a (100)-oriented BeZnGe2As4 surface (space group No. 82) was studied in RPBE, where its adsorption energy of CO by RPBE equals -0.71 eV.
Within r2SCAN meta-GGA, the (100) surface of Nb3Al2N (space group P4132) is found to have a surface energy of 2.49 J/m².